Calculated properties

Within transition-state theory on r2SCAN+rVV10, the reaction MoF6 → MoF5* + F* at a full inhibitor layer of acetylacetone (enol) (bound by Hacac → C5H7O2* + ½ H2; 3.3 per nm²) on Mo(110) (clean surface) (1.54 nm² cell, gas at 10 Pa) (remark: not checked against measurements; a product has no bond to the surface, and might desorb; each molecule is taken to wait as the bound ion; the adsorbed precursor is ionized, so this holds only at about one per cell; the product can fall back, so it assumes a further step that takes 1 s; with estimated vibrations) is found to have a log10 of the net rate per site in s⁻¹, ignoring competing reactions (250 °C) of -3.3, a log10 of the net rate per site in s⁻¹, ignoring competing reactions (400 °C) of -0.7 and a log10 of the net rate per site in s⁻¹, ignoring competing reactions (550 °C) of -2.3. The reaction [C5H7O2]* + Mo(CO)6 → [C5H7O2]Mo(CO)5* + CO at a full inhibitor layer of acetylacetone (enol) (bound by Hacac → C5H7O2* + ½ H2; 3.4 per nm²) on clean TiN(100) (1.78 nm² cell, gas at 10 Pa) was studied in transition-state theory on r2SCAN+rVV10 (remark: not checked against measurements; from a constrained structure, not a true saddle; its electronic state is in doubt; the final products' energy is unknown; with estimated vibrations), where its log10 of the net rate per site in s⁻¹, ignoring competing reactions (150 °C) equals -45.1, its log10 of the net rate per site in s⁻¹, ignoring competing reactions (250 °C) equals -36.9 and its log10 of the net rate per site in s⁻¹, ignoring competing reactions (350 °C) equals -31.3. Within transition-state theory on HSE06-D3(BJ)//r2SCAN+rVV10, the reaction Ru(PhEt)(Et-chd) → Ru(PhEt)* + Et-chd (Ru(PhEt)(Et-chd) = (1-ethyl-1,4-cyclohexadiene)(ethylbenzene)ruthenium) at a full inhibitor layer of bis(dimethylamino)dimethylsilane (bound by SiMe2(NMe2)2 + H* → SiC4H12N* + C2H7N; 0.7 per nm²) on methylated amorphous SiO2 with 2.8 × 10¹⁴ Si-CH3/cm² and 1.4 × 10¹⁴ OH/cm² (SiOCH model) (1.45 nm² cell, gas at 10 Pa) (remark: not checked against measurements; a spectator ligand has slipped on or left its metal; no saddle was found; one patch of a glass that a learned potential made; the products lie above the transition state; the slab may have a lower form; with estimated vibrations) is found to have a log10 of the net rate per site in s⁻¹, ignoring competing reactions (150 °C) of -33.4, a log10 of the net rate per site in s⁻¹, ignoring competing reactions (250 °C) of -26.2 and a log10 of the net rate per site in s⁻¹, ignoring competing reactions (350 °C) of -21.3. The reaction Hf(OtBu)4 → Hf(OtBu)3* + OtBu* (Hf(OtBu)4 = tetrakis(tert-butoxo)hafnium) at a full inhibitor layer of butanethiol (bound by BuSH → C4H9S* + ½ H2; 6.1 per nm²) on W(110) (clean surface) (1.48 nm² cell, gas at 10 Pa) was studied in transition-state theory on rev-vdW-DF2//r2SCAN+rVV10 (remark: not checked against measurements; a surface atom is drawn up, over an unknown barrier; from a constrained structure, not a true saddle; with estimated vibrations), where its log10 of the rate constant of the reaction from the adsorbed state in s⁻¹ (250 °C) equals -88.6. Within rev-vdW-DF2//r2SCAN+rVV10, the reaction SiMe2(C2H4CF3)(NMe2) → SiMe2(C2H4CF3)* + NMe2* (SiMe2(C2H4CF3)(NMe2) = (dimethylamino)dimethyl(3,3,3-trifluoropropyl)silane) on a-HfO2 with an OH site density of 6.7 sites/nm² (1.19 nm² cell) (remark: r2SCAN+rVV10 missed its lab check on barriers; one patch of a glass that a learned potential made; other bonds change too; the saddle covers only part of the step) is found to have an activation barrier (from the adsorbed state) of 0.88 eV and a transition-state energy (relative to the separated reactants) of -0.16 eV. Within transition-state theory on r2SCAN+rVV10, the reaction N-H* + Hf(NMe2)4 → N-Hf(NMe2)3* + HNMe2 (Hf(NMe2)4 = tetrakis(dimethylamido)hafnium) at a full inhibitor layer of (3-aminopropyl)triethoxysilane (bound by APTES → SiC9H22NO3* + H*; 1.7 per nm²), less one molecule per cell, on amorphous Si3N4 surface with 4.3 NH2 nm⁻² and 4.3 NH nm⁻² (1.16 nm² cell, gas at 10 Pa) (remark: not checked against measurements; its edge-sharing tetrahedra may be unusually reactive; one patch of a glass that a learned potential made; the slab has a lower form; with estimated vibrations) is found to have a log10 of the net rate per site in s⁻¹, ignoring competing reactions (150 °C) of 0.5, a log10 of the net rate per site in s⁻¹, ignoring competing reactions (250 °C) of -1.1 and a log10 of the net rate per site in s⁻¹, ignoring competing reactions (350 °C) of -2.2. (2,4-dimethylpentadienyl)(ethylcyclopentadienyl)ruthenium adsorbed on a full inhibitor layer of 3-hexyne (bound by hexyne → C6H9* + ½ H2; 2.7 per nm²), less one molecule per cell, on bare Cu(111) (1.48 nm² cell) was studied in r2SCAN+rVV10, where its shortest distance from the molecule's H to the surface's Cu equals 2.55 Å, its height of the precursor's Ru above the undisturbed layer's top heavy atom equals 1.8 Å and its net Bader charge of the adsorbed molecule equals -0.02 e. Within rev-vdW-DF2//r2SCAN+rVV10, the reaction Ge-H* + MoOCl4 → Ge-MoOCl3* + HCl on (2×1)-reconstructed Si0.5Ge0.5(100) with each dimer atom capped by one H (1.22 nm² cell) (remark: r2SCAN+rVV10 missed its lab check on barriers; one random arrangement of the alloy) is found to have a transition-state energy (relative to the separated reactants) of 0.03 eV. Within transition-state theory on optB88-vdW//r2SCAN+rVV10, tricarbonyl(trimethylenemethane)ruthenium adsorbed on pristine amorphous Al2O3 (1.11 nm² cell, gas at 10 Pa) (remark: not checked against measurements; one patch of a glass that a learned potential made; the adsorbed molecule has a nearly broken bond) is found to have a log10 of the equilibrium fractional coverage by the intact molecule, ignoring reactions (250 °C) of -1.2. RuO4 adsorbed on a full inhibitor layer of benzenethiol (bound by PhSH → C6H5S* + ½ H2; 1.9 per nm²) on Ru(0001) (clean surface) (1.57 nm² cell) was studied in optB88-vdW//r2SCAN+rVV10 (remark: not checked against measurements), where its molecular adsorption energy (negative if bound) equals -1.99 eV. The reaction Mo(C6H6)2 → Mo(C6H6)* + C6H6 on a-MoO3 with 4.1 OH/nm² (Mo native oxide model) (1.46 nm² cell, gas at 10 Pa) was studied in transition-state theory on HSE06-D3(BJ)//r2SCAN+rVV10 (remark: r2SCAN+rVV10 missed its lab check on sticking probabilities; a higher saddle may lie on the way; a lower path may exist; from a constrained structure, not a true saddle; its electronic state is in doubt; one patch of a glass that a learned potential made; other bonds change too; the path was followed in a higher electronic state; with estimated vibrations), where its log10 of the rate constant of the reaction from the adsorbed state in s⁻¹ (250 °C) equals 3.0. Tetrakis(dimethylamido)hafnium adsorbed on a full inhibitor layer of (dimethylamino)trimethylsilane (bound by SiMe3(NMe2) + H* → SiC3H9* + C2H7N; 3.4 per nm²), less one molecule per cell, on Si(100)-(2×1):OH,H (one pair per dimer, OH confined to one side of the dimer row) (1.18 nm² cell) was studied in transition-state theory on ωB97M-V//r2SCAN+rVV10 (remark: not checked against measurements; with estimated vibrations), where its Arrhenius activation energy of molecular desorption (250 °C) equals 0.83 eV, its log10 of the rate constant of molecular desorption in s⁻¹ (150 °C) equals 9.2, its log10 of the rate constant of molecular desorption in s⁻¹ (250 °C) equals 11.1 and its log10 of the rate constant of molecular desorption in s⁻¹ (350 °C) equals 12.4.